Computed values

crystal	symmetry	system	functional	remark	result
Co atom inserted into amorphous Ta₂O₅	-	charge state +1, EF at midgap, averaged over the lowest-energy site of each cell	DD-PBE0 on r²SCAN geometries	not checked against measurements; a learned potential made the glass	solution energy (against a free Co atom) -3.82 eV
initially bare monoclinic HfO2(-111), then modified (O replaced by 2 F: 3.1 per nm²)	-	recoil ejection of HfF from the surface, kick along the outward normal to the group HfF as a whole with ligands that it shared with its neighbours, which has 4 Hf-O, 2 Hf-F and 1 F-Hf bonds to the surface and whose Hf lies 1.78 Å below the highest atom, 1.31 nm² cell at 0 K, one trajectory after a recoil of 16.55 eV, the departing fragment being the kicked atoms with any ligands that hung on them, less any that have broken away	r²SCAN molecular dynamics	may be off, as the trajectory didn't conserve energy well	rise of the departing fragment (at 14.38 fs) 0.56 Å; rise of the departing fragment (at 26.82 fs) 1.00 Å; rise of the departing fragment (at 43.66 fs) 1.51 Å; rise of the departing fragment (at 63.08 fs) 2.00 Å; rise of the departing fragment (at 88.12 fs) 2.52 Å; rise of the departing fragment (at 116.91 fs) 3.03 Å
the gas-phase reaction Hf(CH3O)(MeCp)2(CH3) + cyclo[OSiH2OSiH2OSiH2] → Hf(OSiH2OSiH2OSiH2OCH3)(MeCp)2(CH3)	-	second reactant: a molecular model of a siloxane ring of three Si; surface modeled: silica	PBE0-D3(BJ)//ωB97X-D3(BJ)	not checked against measurements	reaction enthalpy at 298 K -59.8 kJ/mol
a-InGaZnO₄ (6.9 OH/nm²)	-	band of the Hf-O stretch of O bonded to Hf and two Zn (mixed with the symmetric Zn-O stretch of O bonded to Hf and two Zn; one mode per cell) at the reacting site after the step O-H* + O-HfCl3* → (O)2HfCl2* + HCl (earlier: HfCl4 binds at O-H and loses Cl as HCl), 1.2 nm² surface cell	rev-vdW-DF2	one small patch, and a learned potential made the glass; the product may have lower forms	mean length of the stretching bonds 1.946 Å
single-layer MoS₂ in which S has been replaced by Cl at a density of 2.9 per square nanometre	-	recoil ejection of MoCl2 from the surface, outward-normal kick to the whole MoCl₂ group incl. shared ligands, 4 Mo-S and 4 Cl-Mo bonds to the surface, Mo 1.90 Å below the highest atom, 1.40 nm² cell, 0 K, one trajectory, 13.12 eV recoil	r²SCAN molecular dynamics	-	greatest force pulling the MoCl2 back 7.79 eV/Å; rise of the MoCl2 at the greatest force 0.640 Å; angle of its flight from the normal (as the MoCl2 comes clear) 21 degrees; kinetic energy of its lateral motion (as the MoCl2 comes clear) 0.09 eV; kinetic energy of its rotation and vibration (as the MoCl2 comes clear) 0.37 eV; kinetic energy of the slab (as the MoCl2 comes clear) 3.23 eV
a-In-Zn-O (cation ratio In:Zn = 1:3)	-	O atom (bonded to 1 In and 3 Zn; 3.58 Å from the defect) at interstitial H (charge -1; as a hydroxyl; nearest metals Zn at 2.5 Å, In at 2.5 Å, Zn at 2.6 Å, In at 2.7 Å and Zn at 2.7 Å)	HSE06 on r²SCAN geometries	such values missed their lab check; a learned potential made the glass; it may ionize in a larger cell; metals trap two of the electrons, and in HSE06 such forms are almost never as stable as charge +1	quadrupole coupling C_Q of ¹⁷O -2.07 MHz
SiF₄ adsorbed on the (131) surface of C54-phase TiSi₂ with mixed Si/Ti termination (lattice parameters a < b < c)	-	-	r²SCAN+rVV10//rev-vdW-DF2	the same calculation in rev-vdW-DF2 missed its lab check	adsorption energy (negative if bound) -0.64 eV; formation energy (against HF(g), SiH4(g) and H2(g)) -6.18 eV
reaction Al(C2H5)* → Al* + C2H5* on Al-terminated Al3Ti(110) precovered with 10.7 C per nm²	-	supercell area of 1.4 nm²	rev-vdW-DF2	this method puts whole depositions too far uphill; the surface itself rearranges; the layer rearranges into a lower form than its reference; the layer has a lower arrangement that the search missed; may include a further rebuilding of the surface	reaction energy (each species adsorbed separately) -0.16 eV
h-BN	No. 194	Si_B–V_B center, at the measured lattice, charge -3, spin 1/2, about C1 symmetry, nucleus: B with 3 N at 1.42 to 1.47 Å, 3.23 Å from the atom with the most spin	hybrid DFT (HSE06)	in a test radical the isotropic part was over 25% off the all-electron value	principal ¹¹B hyperfine value (smallest in size) 1.24 MHz; principal ¹¹B hyperfine value (middle in size) -1.81 MHz; principal ¹¹B hyperfine value (largest in size) -1.85 MHz; core-polarization part of the isotropic ¹¹B hyperfine coupling 0.48 MHz
OsAl	No. 221	-	RPBE on rescaled r²SCAN geometries	not checked against measurements	bulk ballistic conductance per area at 300 K (along [011]) 1.33 ×10¹⁵ S/m²
SiI₄* on Si/Ti-terminated Ti₅Si₃(0001)	-	-	optB88-vdW//rev-vdW-DF2	the same calculation in rev-vdW-DF2 missed its lab check; the program warned about an electronic state; some starts fell apart, so it may be short-lived	adsorption energy (negative if bound) -2.37 eV; formation energy (against HI(g), SiH4(g) and H2(g)) -5.11 eV
Ru(0001) slab with an ordered (2×2) overlayer of O adatoms in threefold hcp positions (¼ monolayer)	-	Ga atom (bonded to 3 Cl, and to O of the surface) of intact adsorbed GaCl3, adsorbed at a surface density of 0.99 × 10¹⁴ per cm²	PBEsol ΔSCF on r²SCAN+rVV10 geometries	its lab check passed, but had no case like this; its calibration, in a metal, may not carry over; at best metastable, as a reacted form is lower	core-level Ga 2p3/2 binding energy (from the Fermi level, calibrated to one measured line) 1117.66 eV
Zn_Hf near the a-HfO₂/a-InGaZn₄O₇ interface	-	distance to interface 2 = 1.9 Å, in a-HfO₂, O coordination number 8	DFT (r2SCAN)	one site in one model; a metastable level in HSE06; includes a wider rearrangement of the stack; a charge may be bound only by the small cell; the same calculation in HSE06 missed its lab check	transition level above valence band of amorphous InGaZn4O7 (-1/-2) 0.44 eV
LiF(100)	-	ligand transfer F* + SiI4 → I* + SiFI3, which hands I to a top Li atom (originally bonded to 5 F), 1.18 nm² cell	transition-state theory on r²SCAN+rVV10	this method missed its lab check on barriers; the products lie above the transition state	log10 of the rate of crossing the barrier in s⁻¹ (from the gas at 1 Torr, per free site, 150 °C) -7.2; log10 of the rate of crossing the barrier in s⁻¹ (from the gas at 1 Torr, per free site, 250 °C) -5.8; log10 of the rate of crossing the barrier in s⁻¹ (from the gas at 1 Torr, per free site, 350 °C) -4.8; log10 of the rate constant of crossing the barrier in s⁻¹ (from the adsorbed state, 150 °C) 0.1; log10 of the rate constant of crossing the barrier in s⁻¹ (from the adsorbed state, 250 °C) 2.5; log10 of the rate constant of crossing the barrier in s⁻¹ (from the adsorbed state, 350 °C) 4.1
Y/V co-substituted Pca2₁ Hf₀.₅Zr₀.₅O₂ (Y on 9.38% of cation sites, V on 9.38% of cation sites)	-	0 GPa, one Hf₁₃Zr₁₃Y₃V₃O₆₄ quasirandom supercell, spatially uniform +P to −P switching, cross-plane oxygen motion through Pbcm	r²SCAN+rVV10	the polar phase is strongly distorted	volume per cation site (at the transition state) 32.77 Å³; theoretical band gap (at the transition state) 2.04 eV
HfZrO₄	No. 7	C_O–Si_Hf center, polar orthorhombic phase, Hf and Zr in alternate (001) planes, charge +1, spin 1/2, on the O site with 2 Hf and 1 Zr at a mean 2.11 Å, about C1 symmetry, nucleus: Zr with 7 O at 2.09 to 2.26 Å, 3.12 Å from the atom with the most spin	r²SCAN on HSE06 geometries	the isotropic part is numerically unsure by about 3 MHz; the isotropic part lacks core polarization; in a test radical the isotropic part was over 25% off the all-electron value	isotropic ⁹¹Zr hyperfine coupling a -12.8 MHz
a-In-Ga-O (cation ratio In:Ga = 2:1)	-	Ga atom (bonded to 5 O; 3.88 Å from the defect) at an O vacancy holding one H (charge +1; as H on metal; the missing O was bonded to 4 In; nearest metals In at 2.0 Å, In at 2.3 Å, In at 2.4 Å, In at 2.5 Å and In at 3.3 Å)	DFT (r2SCAN)	such values missed their lab check; a learned potential made the glass; includes a lasting rearrangement of the glass	quadrupole coupling C_Q of ⁷¹Ga -9.4 MHz; field-gradient asymmetry η 0.56
AlN	-	C_N–Mg_Al center, charge -1, spin 1/2, about C3v symmetry, nucleus: Al with 3 N at 1.89 to 1.92 Å and 1 C at 1.91 Å, 1.91 Å from the atom with the most spin, mean of 3 alike	DD-PBE0 on HSE06 geometries	the isotropic part lacks core polarization	isotropic ²⁷Al hyperfine coupling a -28.9 MHz; axial ²⁷Al hyperfine coupling b (A∥ = a + 2b) 1.88 MHz
Ti₃SiC₂	No. 194	vanadium diffusion by exchange with a vacancy, replacing silicon, with a silicon-site vacancy as its partner	optB86b-vdW on r²SCAN geometries	not checked against measurements	solute-vacancy binding energy (positive if they attract) -0.04 eV
amorphous In-Ga-Zn oxide (In:Ga:Zn = 1:3:6)	-	Ga atom (bonded to 4 O at 1.82 to 1.94 Å), defect-free, quenched sample 7	LAK on r²SCAN geometries	such values missed their lab check; a learned potential made the glass	quadrupole coupling C_Q of ⁷¹Ga 19.5 MHz
rutile SnO₂	No. 136	Sc_Sn, charge 0, spin 1/2, about Cs symmetry, nucleus: Sn with 6 O at 2.04 to 2.07 Å, 4.71 Å from the atom with the most spin	hybrid DFT (HSE06)	the isotropic part lacks core polarization	isotropic ¹¹⁹Sn hyperfine coupling a 12.7 MHz; axial ¹¹⁹Sn hyperfine coupling b (A∥ = a + 2b) 0.27 MHz
the reaction Ni(CH2CHCH2)* → Ni* + CH2CHCH2* on Si-terminated NiSi2(111) precovered with 15.6 Ni per nm²	-	1.15 nm² cell	RPBE//rev-vdW-DF2	the saddle has no imaginary mode on a rigid slab; DFT didn't follow the whole path	activation barrier from the adsorbed reactant 1.42 eV; reverse activation barrier from the separately adsorbed products 0.68 eV
substitutional N on the O site near the interface of SiO₂ on the polar faces of GaN	-	1.2 Å into the amorphous SiO2 from interface 2, the N face, (000-1), of GaN against SiO2, at a site bonded to 2 Si, Fermi level at the VBM of GaN, against N2 molecules and O2 molecules	DFT (r2SCAN)	one site in one model; not checked against measurements	formation energy (charge 0) 4.12 eV; formation energy (charge -1) 5.35 eV
GaP	-	Hᵢ, μ_tot(q = +1) = 0 μB, μ_tot(q = 0) = 1 μB, q = 0 in a metastable atomic configuration	DFT (r2SCAN)	one charge is never the lowest (negative U); such barriers missed their lab check, and real ones can be far lower	classical capture barrier from the configuration-coordinate curves (hole capture at charge 0) 0.84 eV; Marcus capture barrier (hole capture at charge 0) 1.31 eV